First-principles data

gas-phase formation of MoO2FI and HF from MoO2F2 and HI by protonolysis; transition-state theory with Eckart tunneling on PBE0-D3(BJ)//ωB97X-D3(BJ) (remark: the same calculation in ωB97M-V missed its lab check on rates); base-10 logarithm of the limiting high-pressure rate constant k∞ in cm³ molecule⁻¹ s⁻¹ at 100 °C: -19.4; base-10 logarithm of the limiting high-pressure rate constant k∞ in cm³ molecule⁻¹ s⁻¹ at 200 °C: -18.1; base-10 logarithm of the limiting high-pressure rate constant k∞ in cm³ molecule⁻¹ s⁻¹ at 300 °C: -17.2; base-10 logarithm of the limiting high-pressure rate constant k∞ in cm³ molecule⁻¹ s⁻¹ at 400 °C: -16.6
formation of MoO(NH2)(OH)Cl2 from MoO2Cl2 and NH3 via gas-phase addition; transition-state theory with Eckart tunneling on PW6B95-D3(BJ)//ωB97X-D3(BJ) (remark: not checked against measurements; may be far slower at low pressure); base-10 logarithm of the limiting high-pressure rate constant k∞ in cm³ molecule⁻¹ s⁻¹ at 100 °C: -27.4; base-10 logarithm of the limiting high-pressure rate constant k∞ in cm³ molecule⁻¹ s⁻¹ at 200 °C: -24.5; base-10 logarithm of the limiting high-pressure rate constant k∞ in cm³ molecule⁻¹ s⁻¹ at 300 °C: -22.6; base-10 logarithm of the limiting high-pressure rate constant k∞ in cm³ molecule⁻¹ s⁻¹ at 400 °C: -21.2
the gas-phase protolysis Ir(acac)(CO)2 + HCOOH → Ir(HCOO)(CO)2 + Hacac, Hacac: acetylacetone (enol), acac: acetylacetonate; transition-state theory with Eckart tunneling on PBE0-D3(BJ)//ωB97X-D3(BJ) (remark: the same calculation in ωB97M-V missed its lab check on rates; a lower saddle may exist); base-10 logarithm of the limiting high-pressure rate constant k∞ in cm³ molecule⁻¹ s⁻¹ at 100 °C: -18.7; base-10 logarithm of the limiting high-pressure rate constant k∞ in cm³ molecule⁻¹ s⁻¹ at 200 °C: -17.8; base-10 logarithm of the limiting high-pressure rate constant k∞ in cm³ molecule⁻¹ s⁻¹ at 300 °C: -17.2; base-10 logarithm of the limiting high-pressure rate constant k∞ in cm³ molecule⁻¹ s⁻¹ at 400 °C: -16.7
silylation channel of the gas-phase NbI5 + SiH4 reaction leading to Nb(SiH3)I4 + HI; transition-state theory with Eckart tunneling on PW6B95-D3(BJ)//ωB97X-D3(BJ) (remark: not checked against measurements); base-10 logarithm of the limiting high-pressure rate constant k∞ in cm³ molecule⁻¹ s⁻¹ at 100 °C: -25.8; base-10 logarithm of the limiting high-pressure rate constant k∞ in cm³ molecule⁻¹ s⁻¹ at 200 °C: -23.2; base-10 logarithm of the limiting high-pressure rate constant k∞ in cm³ molecule⁻¹ s⁻¹ at 300 °C: -21.4; base-10 logarithm of the limiting high-pressure rate constant k∞ in cm³ molecule⁻¹ s⁻¹ at 400 °C: -20.2
the gas-phase abstraction Ir(EtCp)(chd) + CH3 → Ir(cyclo[CH2CHCHCHCHCH])(EtCp) + CH4, chd: 1,3-cyclohexadiene; transition-state theory with Eckart tunneling on PW6B95-D3(BJ)//ωB97X-D3(BJ) (remark: not checked against measurements); base-10 logarithm of the limiting high-pressure rate constant k∞ in cm³ molecule⁻¹ s⁻¹ at 100 °C: -16.4; base-10 logarithm of the limiting high-pressure rate constant k∞ in cm³ molecule⁻¹ s⁻¹ at 200 °C: -15.8; base-10 logarithm of the limiting high-pressure rate constant k∞ in cm³ molecule⁻¹ s⁻¹ at 300 °C: -15.4; base-10 logarithm of the limiting high-pressure rate constant k∞ in cm³ molecule⁻¹ s⁻¹ at 400 °C: -15.1
Al(CH3)2Cl + SiCl4 → Al(CH3)Cl2 + SiCl3CH3 (gas-phase ligand exchange); transition-state theory with Eckart tunneling on r²SCAN-D4//ωB97X-D3(BJ) (remark: not checked against measurements); base-10 logarithm of the limiting high-pressure rate constant k∞ in cm³ molecule⁻¹ s⁻¹ at 100 °C: -27.7; base-10 logarithm of the limiting high-pressure rate constant k∞ in cm³ molecule⁻¹ s⁻¹ at 200 °C: -25.2; base-10 logarithm of the limiting high-pressure rate constant k∞ in cm³ molecule⁻¹ s⁻¹ at 300 °C: -23.4; base-10 logarithm of the limiting high-pressure rate constant k∞ in cm³ molecule⁻¹ s⁻¹ at 400 °C: -22.2
gas-phase oxidative addition MoCp2 + SiH2Cl2 → Mo(SiH2Cl)Cp2Cl; transition-state theory with Eckart tunneling on PW6B95-D3(BJ)//ωB97X-D3(BJ) (remark: the same calculation in ωB97M-V missed its lab check on rates; needs a change of spin, so may be far slower; overstated, as the saddle lies below the reactants; may be far slower at low pressure); base-10 logarithm of the bimolecular rate constant in cm³ molecule⁻¹ s⁻¹ for the triplet path at 100 °C in the high-pressure limit: -13.4; base-10 logarithm of the bimolecular rate constant in cm³ molecule⁻¹ s⁻¹ for the triplet path at 200 °C in the high-pressure limit: -13.8; base-10 logarithm of the bimolecular rate constant in cm³ molecule⁻¹ s⁻¹ for the triplet path at 300 °C in the high-pressure limit: -13.9; base-10 logarithm of the bimolecular rate constant in cm³ molecule⁻¹ s⁻¹ for the triplet path at 400 °C in the high-pressure limit: -14.0
gas-phase reaction Ru(C2H5)Cp(CO)2 + Si(OH)(NH2)3 → Ru(OSi(NH2)3)Cp(CO)2 + C2H6, second reactant: a molecular model of a silanol on nitride; surface modeled: silicon nitride; transition-state theory with Eckart tunneling on ωB97M-V//ωB97X-D3(BJ) (remark: not checked against measurements); base-10 logarithm of the limiting high-pressure rate constant k∞ in cm³ molecule⁻¹ s⁻¹ at 100 °C: -44.2; base-10 logarithm of the limiting high-pressure rate constant k∞ in cm³ molecule⁻¹ s⁻¹ at 200 °C: -38.4; base-10 logarithm of the limiting high-pressure rate constant k∞ in cm³ molecule⁻¹ s⁻¹ at 300 °C: -34.5; base-10 logarithm of the limiting high-pressure rate constant k∞ in cm³ molecule⁻¹ s⁻¹ at 400 °C: -31.8
formation of Mo(SiH2ClO)ClF4 from MoOF4 and SiH2Cl2 via gas-phase addition; transition-state theory with Eckart tunneling on CCSD(T)//ωB97X-D3(BJ) (remark: not checked against measurements; may be far slower at low pressure; its basis overbinds saddles with such heavy atoms, so the barrier is probably too low); base-10 logarithm of the limiting high-pressure rate constant k∞ in cm³ molecule⁻¹ s⁻¹ at 100 °C: -32.9; base-10 logarithm of the limiting high-pressure rate constant k∞ in cm³ molecule⁻¹ s⁻¹ at 200 °C: -29.1; base-10 logarithm of the limiting high-pressure rate constant k∞ in cm³ molecule⁻¹ s⁻¹ at 300 °C: -26.5; base-10 logarithm of the limiting high-pressure rate constant k∞ in cm³ molecule⁻¹ s⁻¹ at 400 °C: -24.8
gas-phase oxidative addition IrCp(CO) + H2O → IrHCp(OH)(CO); transition-state theory with Eckart tunneling on r²SCAN-D4//ωB97X-D3(BJ) (remark: the same calculation in ωB97M-V missed its lab check on rates; needs a change of spin, so may be far slower; overstated, as the saddle lies below the reactants; may be far slower at low pressure; strong spin-orbit coupling is left out); log10 of the high-pressure-limit rate constant (cm³ molecule⁻¹ s⁻¹) for the singlet pathway at 100 °C: -9.5; log10 of the high-pressure-limit rate constant (cm³ molecule⁻¹ s⁻¹) for the singlet pathway at 200 °C: -10.2; log10 of the high-pressure-limit rate constant (cm³ molecule⁻¹ s⁻¹) for the singlet pathway at 300 °C: -10.8; log10 of the high-pressure-limit rate constant (cm³ molecule⁻¹ s⁻¹) for the singlet pathway at 400 °C: -11.2
gas-phase formation of SiCl3OCH(CH3)2 and H2 from SiHCl3 and CH3CH(CH3)OH by protonolysis; transition-state theory with Eckart tunneling on PBE0-D3(BJ)//ωB97X-D3(BJ) (remark: the same calculation in ωB97M-V missed its lab check on rates); base-10 logarithm of the limiting high-pressure rate constant k∞ in cm³ molecule⁻¹ s⁻¹ at 100 °C: -29.0; base-10 logarithm of the limiting high-pressure rate constant k∞ in cm³ molecule⁻¹ s⁻¹ at 200 °C: -26.3; base-10 logarithm of the limiting high-pressure rate constant k∞ in cm³ molecule⁻¹ s⁻¹ at 300 °C: -24.4; base-10 logarithm of the limiting high-pressure rate constant k∞ in cm³ molecule⁻¹ s⁻¹ at 400 °C: -23.1
the gas-phase oxidative addition Mo(CH2CHCH2)Cp(CO) + Si2H6 → Mo(CH2CHCH2)(SiH3)2Cp(CO); transition-state theory with Eckart tunneling on ωB97M-V//ωB97X-D3(BJ) (remark: this method missed its lab check on rates; part of the path wasn't followed, so the barrier may be higher; overstated, as the saddle lies below the reactants; may be far slower at low pressure); base-10 logarithm of the limiting high-pressure rate constant k∞ in cm³ molecule⁻¹ s⁻¹ at 100 °C: -15.6; base-10 logarithm of the limiting high-pressure rate constant k∞ in cm³ molecule⁻¹ s⁻¹ at 200 °C: -15.6; base-10 logarithm of the limiting high-pressure rate constant k∞ in cm³ molecule⁻¹ s⁻¹ at 300 °C: -15.5; base-10 logarithm of the limiting high-pressure rate constant k∞ in cm³ molecule⁻¹ s⁻¹ at 400 °C: -15.4
homogeneous gas reaction SiH3I + H → SiH3 + HI (abstraction by H); transition-state theory with Eckart tunneling on r²SCAN-D4//ωB97X-D3(BJ); base-10 logarithm of the limiting high-pressure rate constant k∞ in cm³ molecule⁻¹ s⁻¹ at 100 °C: -9.8; base-10 logarithm of the limiting high-pressure rate constant k∞ in cm³ molecule⁻¹ s⁻¹ at 200 °C: -9.7; base-10 logarithm of the limiting high-pressure rate constant k∞ in cm³ molecule⁻¹ s⁻¹ at 300 °C: -9.7; base-10 logarithm of the limiting high-pressure rate constant k∞ in cm³ molecule⁻¹ s⁻¹ at 400 °C: -9.6
protolytic ligand substitution of TiBr4(g) with (CH3)2NNH2(g) that produces Ti(CH3N(CH3)NH)Br3(g) and releases HBr(g); transition-state theory with Eckart tunneling on PW6B95-D3(BJ)//ωB97X-D3(BJ) (remark: the same calculation in ωB97M-V missed its lab check on rates); base-10 logarithm of the limiting high-pressure rate constant k∞ in cm³ molecule⁻¹ s⁻¹ at 100 °C: -16.6; base-10 logarithm of the limiting high-pressure rate constant k∞ in cm³ molecule⁻¹ s⁻¹ at 200 °C: -16.3; base-10 logarithm of the limiting high-pressure rate constant k∞ in cm³ molecule⁻¹ s⁻¹ at 300 °C: -16.1; base-10 logarithm of the limiting high-pressure rate constant k∞ in cm³ molecule⁻¹ s⁻¹ at 400 °C: -15.9
gas-phase oxidative addition CoCp(CO) + H2O → CoHCp(OH)(CO); transition-state theory with Eckart tunneling on PW6B95-D3(BJ)//ωB97X-D3(BJ) (remark: the same calculation in ωB97M-V missed its lab check on rates; needs a change of spin, so may be far slower; may be far slower at low pressure); log10 of the high-pressure-limit rate constant (cm³ molecule⁻¹ s⁻¹) for the singlet pathway at 100 °C: -30.6; log10 of the high-pressure-limit rate constant (cm³ molecule⁻¹ s⁻¹) for the singlet pathway at 200 °C: -27.2; log10 of the high-pressure-limit rate constant (cm³ molecule⁻¹ s⁻¹) for the singlet pathway at 300 °C: -24.9; log10 of the high-pressure-limit rate constant (cm³ molecule⁻¹ s⁻¹) for the singlet pathway at 400 °C: -23.3
Ga(C2H5)3 + Si2H6 → GaH(C2H5)2 + CH3CH2SiH2SiH3 (gas-phase ligand exchange); transition-state theory with Eckart tunneling on r²SCAN-D4//ωB97X-D3(BJ) (remark: not checked against measurements); base-10 logarithm of the limiting high-pressure rate constant k∞ in cm³ molecule⁻¹ s⁻¹ at 100 °C: -28.7; base-10 logarithm of the limiting high-pressure rate constant k∞ in cm³ molecule⁻¹ s⁻¹ at 200 °C: -25.8; base-10 logarithm of the limiting high-pressure rate constant k∞ in cm³ molecule⁻¹ s⁻¹ at 300 °C: -23.9; base-10 logarithm of the limiting high-pressure rate constant k∞ in cm³ molecule⁻¹ s⁻¹ at 400 °C: -22.6